{"compound": "tin monosulfide(010)", "space_group": "No. 62", "system": "6.0 Å film", "method": "HSE06@PBE", "IP [eV]": 5.21, "measured": "SnS (Pnma): ionisation energy 4.71 eV (single crystal, 300 K, XPS)"}
{"compound": "vacancy-ordered double perovskite cesium hafnium chloride(111)", "system": "5.9 Å film", "method": "HSE06@PBE", "IP [eV]": 7.83}
{"compound": "GaIn2Se2S", "space_group": "No. 8", "system": "sheet, 2 layers", "method": "HSE06@PBE", "IP [eV]": 6.11}
{"compound": "HgZnS2", "space_group": "P3m1", "system": "(11-20) surface, 7.9 Å film", "method": "HSE06@PBE", "IP [eV]": 6.59}
{"compound": "SnSiGe2", "space_group": "P63mc", "system": "(10-10) surface, 10.7 Å film, hydrogen-capped", "method": "BLYP", "IP [eV]": 4.13}
{"compound": "BiSb3Te6", "system": "sheet", "method": "r2SCAN meta-GGA", "IP [eV]": 5.18}
{"compound": "Bi5SbTe9", "space_group": "No. 8", "system": "sheet, 2 layers", "method": "r2SCAN+D3(BJ)", "remark": "doubtful", "IP [eV]": 5.17}
{"compound": "ZnSrNF(100)", "space_group": "No. 129", "system": "3.7 Å film", "method": "HSE06@PBE", "IP [eV]": 3.95}
{"compound": "AlBN2", "system": "sheet", "method": "DFT (PBEsol)", "IP [eV]": 5.43}
{"compound": "diaspore (HAlO2)", "space_group": "No. 62", "system": "(010)-oriented surface, 7.1 Å film", "method": "revPBE", "IP [eV]": 6.36}
{"compound": "BiSb3SeTe5", "system": "sheet", "method": "r2SCAN meta-GGA", "IP [eV]": 5.08}
{"compound": "ordered Sn0.5Ge0.5Te(010)", "space_group": "No. 8", "system": "6.4 Å film", "method": "DFT-LDA", "IP [eV]": 4.65}